Calculated properties

reactant complex of the gas-phase ligand exchange RhCl3 + Si(CH3)3(N(CH3)2) → Rh(N(CH3)2)Cl2 + SiCl(CH3)3, in the singlet electronic state
functional: PBE0-D3(BJ)//ωB97X-D3(BJ)
remark: not checked against measurements; a ground state's spin is unsure
ΔH_298 with respect to the isolated reactants: -177.1 kJ/mol

an intermediate of the gas-phase ligand exchange ReF6 + Al(CH3)2Cl → ReClF5 + Al(CH3)2F, doublet, with both the old and the new bonds
functional: ωB97M-V//ωB97X-D3(BJ)
remark: not checked against measurements; strong spin-orbit coupling is left out
ΔH_298 with respect to the isolated reactants: -30.0 kJ/mol

pre-reaction complex of the gas-phase ligand exchange WH2F4 + BH3 → WH3F3 + BH2F, in the singlet electronic state
functional: PBE0-D3(BJ)//ωB97X-D3(BJ)
remark: not checked against measurements
ΔH_298 with respect to the isolated reactants: -117.6 kJ/mol

reactant-side complex in the gas-phase protolytic ligand exchange MoBr4 + (CH3)3CNH2 → Mo((CH3)3CNH)Br3 + HBr, multiplicity = 3
functional: PBE0-D3(BJ)//ωB97X-D3(BJ)
remark: not checked against measurements
ΔH_298 with respect to the isolated reactants: -101.0 kJ/mol